Simulation summary

formula  functional  remark  thermochemical threshold energy at 0 K [eV]
the gas-phase dissociative electron attachment e⁻ + CoS → Co + S⁻  r2SCAN-D4//ωB97X-D3(BJ)  not checked against measurements  1.82